cadmium metastannate (space group R32), (11-20) plane strained biaxially by +2% by PBE+D3 => energy relative to the unstrained cell 5.914 meV/atom, mean in-plane stress, positive in tension 3.373 GPa
BaAlSiH (space group P3m1), (0001) in-plane biaxial strain of -2.4%, no out-of-plane cell relaxation by PET-MAD-S 1.6 (machine-learned potential) => energy relative to the unstrained cell 12.12 meV/atom, mean in-plane stress, positive in tension -4.019 GPa
Hf2GeSiO8 (space group I-4), (100) plane strained biaxially by +2% by MACE-MPA-0 (machine-learned potential) => energy relative to the unstrained cell 9.081 meV/atom, mean in-plane stress, positive in tension 6.780 GPa
BaAlBO3F2 (space group P-62c), under uniaxial strain of -1.5% in the [0001] direction by r²SCAN => energy relative to the unstrained cell 0.992 meV/atom, uniaxial stress, positive in tension -1.346 GPa
Sn5S3Se7 (space group Cm), (010) plane strained biaxially by +0.8% by PBE+D3(BJ) => energy relative to the unstrained cell 0.691 meV/atom, mean in-plane stress, positive in tension 0.588 GPa
TaSiC2 (space group P3m1), (0001) in-plane biaxial strain of +1.5%, no out-of-plane cell relaxation by AM05 => energy relative to the unstrained cell 7.956 meV/atom, mean in-plane stress, positive in tension 6.971 GPa
YSc2InN4 (space group I-4m2), (001) in-plane biaxial strain of +2.25%, no out-of-plane cell relaxation by SevenNet-l3i5 (machine-learned potential) => energy relative to the unstrained cell 14.86 meV/atom, mean in-plane stress, positive in tension 7.776 GPa
cuprite (dicopper oxide), under uniaxial strain of +1.5% in the [111] direction by PET-OMat-S (machine-learned potential) => energy relative to the unstrained cell -0.142 meV/atom, uniaxial stress, positive in tension -0.984 GPa
hafnium dioxide (space group P4_2/nmc), (001) plane strained biaxially by -1% by GGA-PBE => energy relative to the unstrained cell 4.262 meV/atom, mean in-plane stress, positive in tension -5.894 GPa
CsCl-type cobalt monosilicide, (111) plane strained biaxially by +3.6% by PET-OMat-S (machine-learned potential) => energy relative to the unstrained cell 26.11 meV/atom, mean in-plane stress, positive in tension 10.52 GPa
germanium(II) selenide, nanosheet, uniaxial strain of +2.25% parallel to the shortest primitive vector by LDA => energy relative to the unstrained cell 2.676 meV/atom, uniaxial stress, positive in tension 0.966 N/m
Si2GeSn (space group P-4m2), -3% uniaxial strain along [001], other dimensions held by GFN1-xTB (tight binding) => energy relative to the unstrained cell 7.139 meV/atom, uniaxial stress, positive in tension -3.105 GPa